DFT results

Crystal & Symmetry & Case & Functional & Remark & Result & measured \\
\hline
Te$_{2}$SO$_{7}$ & Pmn2$_{1}$ & C-on-O substitution, on the 4b lattice site at 0.24, 0.91, 0.87 & r2SCAN+rVV10 with HSE06 band edges & further charges may be stable & (0/−1) CTL above the VBM 2.99 eV; (0/−1) CTL below the CBM 1.96 eV & - \\
calcium zirconium vanadium oxide CaZrV$_{2}$O$_{8}$ & I$\bar{4}$m2 & Zr on the vanadium site, Wyckoff site 2b, x = 0, y = 0, z = 0.5, growth conditions minimizing the defect formation energy & r2SCAN with HSE06 band edges & - & ΔH$_{f}$ (E$_{F}$ = E$_{VBM}$ + E$_{g}$/2) 3.02 eV & - \\
film of Na$_{2}$Se(111) on GeSb$_{2}$Te$_{4}$(0001) & - & - & r2SCAN+rVV10 with HSE06 band edges & this method missed its lab check & CBO (Na$_{2}$Se − GeSb$_{2}$Te$_{4}$) 2.13 eV & - \\
Co$_{2}$SbTe$_{3}$ & Pm & - & r2SCAN + SOC & - & Sb orbital moment for magnetization along the b axis -0.001 μ_B; local orbital moment on Sb with [1 0 0.85] as the spin quantisation axis 0.006 μ_B & - \\
BaSb$_{2}$B$_{2}$O$_{7}$ & R32 & calculated at 300 K & r2SCAN & - & 90% thermal conductivity accumulation frequency at 100 nm grain size 183 cm⁻¹ & - \\
TiP$_{2}$S$_{6}$ & Fdd2 & - & r2SCAN & - & one-dimensional r.m.s. amplitude of vibration of titanium atoms at 298 K 0.133 Å; one-dimensional r.m.s. amplitude of vibration of phosphorus atoms at 298 K 0.133 Å; one-dimensional r.m.s. amplitude of vibration of sulfur atoms at 298 K 0.153 Å & - \\
Ba6NiPd2Au & R3 & 197Au Mössbauer spectrum & r2SCAN & - & quadrupole splitting (QS) at the Au site -0.59 mm/s; principal EFG component V$_{zz}$ at the Au site -5.52 ×10²¹ V/m²; EFG asymmetry parameter η at the Au site 0.00 & - \\
Fe-Pd-Cu compound FePd$_{4}$Cu$_{3}$ & P4/mmm & - & r2SCAN + SOC & - & orbital moment per Fe atom (M ∥ c) 0.059 μ_B; orbital moment per Pd atom (M ∥ c) 0.019 μ_B; orbital contribution to the Fe magnetic moment with spins oriented along the a axis 0.053 μ_B; orbital contribution to the Pd magnetic moment with spins oriented along the a axis 0.018 μ_B & - \\
Sc-Pt-Au compound Sc$_{3}$Pt$_{2}$Au$_{3}$ & P$\bar{6}$2m & - & r2SCAN & - & principal EFG component V$_{zz}$ at the Pt site 29.3 ×10²¹ V/m²; EFG asymmetry parameter η at the Pt site 0.00 & - \\
La$_{3}$Ir$_{0.5}$Ta$_{0.5}$O$_{7}$ & Cmcm & random-alloy phase & r2SCAN & - & mixing enthalpy 0.8 meV atom⁻¹; regular solution parameter Ω 0.036 eV per shared site; total spin moment per atom 0.00 Bohr magnetons per atom & - \\
CePt & Cmcm & - & PBE0 & - & E$_{form}$ -1.31 eV per atom & formation enthalpy -1.076 eV/atom (298 K, high temperature calorimetry) \\
Ti-Ir-Pd compound Ti$_{2}$IrPd$_{5}$ & Pbam & - & r2SCAN & - & unsigned quadrupole coupling constant (QCC) of Ir 225 MHz; highest zero-field quadrupole resonance frequency of the Ir nuclei 114 MHz & - \\
lanthanum nickel iridium phosphide La$_{2}$Ni$_{3}$IrP$_{4}$ & P$\bar{4}$m2 & - & r2SCAN & - & unsigned quadrupole coupling constant (QCC) of Ir 258 MHz; highest zero-field quadrupole resonance frequency of the Ir nuclei 129 MHz & - \\
ScRh4PdGa2 & P4/mmm & - & r2SCAN + SOC & - & magnetic anisotropy constant K 0.35 MJ/m³; magnetic anisotropy energy (MAE) 0.050 meV per magnetic atom & - \\
silver bismuth chromium oxide AgBiCr$_{2}$O$_{8}$ & I$\bar{4}$ & interstitial Cr, equilibrated with the crystal's decomposition phases & r2SCAN with HSE06 band edges & further charges may be stable; By its imaginary polar vibration the perfect crystal would distort at 0 K, and these numbers are for the undistorted form & ΔH$_{f}$ (E$_{F}$ = E$_{VBM}$ + E$_{g}$/2) 0.80 eV & - \\
C$_{4}$H$_{8}$Cl$_{2}$CoO$_{2}$ & C2/c & calculated at 300 K & r2SCAN+rVV10 & - & a-axis phonon thermal conductivity κ$_{ph}$ 0.59 W/(m K); lattice contribution to the b-axis thermal conductivity 0.88 W/(m K); c-axis lattice thermal conductivity 0.95 W/(m K) & - \\
Li-Ir-Ga compound Li$_{6}$Ir$_{2}$Ga & R$\bar{3}$m & Mössbauer hyperfine parameters of 193Ir & r2SCAN & - & quadrupole splitting (QS) at the Ir site -1.10 mm/s; principal EFG component V$_{zz}$ at the Ir site -7.16 ×10²¹ V/m²; EFG asymmetry parameter η at the Ir site 0.00 & - \\
beta-magnesium molybdate & - & calculated at 300 K & r2SCAN & - & median MFP of heat-carrying phonons 9.5 nm; median phonon scattering time for heat-carrying modes 3.0 ps & - \\
AlSb$_{0.9375}$As$_{0.0625}$–InSb$_{0.3125}$As$_{0.6875}$ heterointerface on a (001) InAs substrate & - & - & HSE06 + SOC & - & VBO (AlSb0.9375As0.0625 − InSb0.3125As0.6875) -0.168 eV; computed energy gap of InSb0.3125As0.6875 0.099 eV & - \\
Pb$_{2}$ZrTiO$_{6}$(100) [perovskite (110)]/SrBiO$_{3}$(010) junction & - & - & r2SCAN+rVV10 & - & work of separation 1.92 J/m2; interface dipole Δ -0.48 eV & - \\
rubidium hafnium fluoride RbHfF$_{5}$ & Cmce & Sc-on-Hf substitution & r2SCAN with HSE06 band edges & - & (+1/0) CTL above the VBM 0.87 eV & - \\
Mg-Ni-Zn compound Mg$_{2}$Ni$_{3}$Zn & P6$_{3}$/mmc & - & r2SCAN & - & spectral extent of optical hyperbolicity 0.00 eV & - \\
Cu$_{2}$ZnSiTeS$_{3}$ & Cm & - & r2SCAN & - & rms displacement of S along the a axis at 298 K 0.091 Å; rms displacement of S along the b axis at 298 K 0.091 Å; rms displacement of S along c at 298 K 0.088 Å & - \\
CeOI & P4/nmm & - & r2SCAN+rVV10 shifted to the HSE06 gap & - & ordinary refractive index at 589 nm 2.05; index of refraction for c-polarized light (589 nm) 1.98 & - \\